Computed values

bare W(110), surface W atom (bonded to H and 10 W, and to C of the adsorbate; level with the adsorbate-free surface's top heavy atom; one of 2 alike) beside the adsorbed product of the step AlMe2(OiPr) → AlMe(OiPr)* + Me*, coverage 0.88 per nm²; r²SCAN on r²SCAN+rVV10 geometries (remark: the product may have lower forms); Bader charge of W (ground state): 0.13 e; Bader charge of W (with the core hole, counting its charge): -0.45 e
monoclinic HfO2 (P21/c), Ca on Hf's site next to W on Hf's site, charge 0, atom: W with 7 O at 1.83 to 2.23 Å, part of the defect; r2SCAN; Bader charge of W (ground state): 3.03 e
pristine TiN (100) facet, W atom (in Cl4W; bonded to 4 Cl, and to N and Ti of the surface) of reacted WCl6 (split into Cl4W (on N and Ti) and 2 × Cl (on Ti)), adsorbed at an areal density of 0.86/nm²; r²SCAN on r²SCAN+rVV10 geometries (remark: other products may be lower); Bader charge of W (ground state): 1.47 e; Bader charge of W (with the core hole, counting its charge): 1.08 e; adsorbate's gain of Bader electrons with the core hole (which overstates the charge transfer): 1.22